DFT results

## TaNb2Si6 in P1
r2SCAN+rVV10 results
N(E) within ~0.4 eV of EF: 0.296 states/eV per atom
total-energy difference E − E(ordered C222): 0.076 meV/atom

## Ti4Mn2Ir4NiPtAl4 in I-42m
r²SCAN results
N(E) within ~0.4 eV of EF: 0.298 states/eV per atom

## La2SbSe in Fd-3m, biaxial ε∥ = +2.4%, (001) plane
GGA-PBEsol results
N(E) within ~0.4 eV of EF: 0.476 states/eV per atom
energy difference ΔE with respect to the unstrained lattice: 17.40 meV/atom
mean biaxial stress (tension positive): 3.620 GPa

## Sn9Si2C in P3m1, ε_[1-100] = -2.4%, uniaxial
r²SCAN results
N(E) within ~0.4 eV of EF: 0.185 states/eV per atom
energy difference ΔE with respect to the unstrained lattice: 4.202 meV/atom
uniaxial tensile stress (negative in compression): -1.744 GPa

## Fe5PtPdNi in Amm2
GGA-PBEsol results
N(E) within ~0.4 eV of EF: 1.012 states/eV per atom
spin polarisation near the Fermi level: -35.96 %
largest single-site spin moment (m_max): 2.668 Bohr magnetons

## LaCoGe in P4/nmm, alternating spin-up and spin-down (110) planes
r²SCAN results
N(E) within ~0.4 eV of EF: 0.620 states/eV per atom
largest single-site spin moment (m_max): 1.336 Bohr magnetons
E − E(FM start): -26.44 meV per Co atom

## ScAuAl in P-62c, +0.8% biaxial strain in the (10-10) plane
SG4 results
N(E) within ~0.4 eV of EF: 0.465 states/eV per atom
mean biaxial stress (tension positive): 1.439 GPa

## La2InTe in R-3m, R-3m configuration
SG4 results
N(E) within ~0.4 eV of EF: 0.631 states/eV per atom

## CoAg6Cu5 in Immm, using the CoPt6Cu5 cell parameters
r²SCAN results
N(E) within ~0.4 eV of EF: 0.286 states/eV per atom
spin polarisation near the Fermi level: -10.90 %
largest single-site spin moment (m_max): 1.958 Bohr magnetons

## Zr4S5Se2Te in P3m1, at 8 GPa
rev-vdW-DF2 results
remark: doubtful: the average over energy may be far from the value at the Fermi level itself, and can even change the other way
N(E) within ~0.4 eV of EF: 0.451 states/eV per atom

## Mn3Fe7Co2Pd2 in P4mm, using the Mn3Fe7Pt2Pd2 cell parameters
r²SCAN results
N(E) within ~0.4 eV of EF: 0.639 states/eV per atom
spin polarisation near the Fermi level: -48.03 %
largest single-site spin moment (m_max): 3.465 Bohr magnetons

## Ba2SrZn3In9 in Fmm2
r²SCAN results
N(E) within ~0.4 eV of EF: 0.316 states/eV per atom

## Ta11Cr in Cmmm, biaxial ε∥ = +2.4%, (001) plane
GGA-PBEsol results
N(E) within ~0.4 eV of EF: 1.271 states/eV per atom
energy difference ΔE with respect to the unstrained lattice: 14.79 meV/atom
mean biaxial stress (tension positive): 5.563 GPa

## InGaAlSb3 in Cm
MVS results
N(E) within ~0.4 eV of EF: 0.400 states/eV per atom

## RbFeCl3 in Pm-3m, ε_[001] = -1.5%, uniaxial
PBEsol+SOC results
remark: doubtful: the average over energy may be far from the value at the Fermi level itself, and can even change the other way
N(E) within ~0.4 eV of EF: 0.828 states/eV per atom

## MoIr in Pmma, using the NbIr cell parameters
GGA-PBEsol results
N(E) within ~0.4 eV of EF: 0.722 states/eV per atom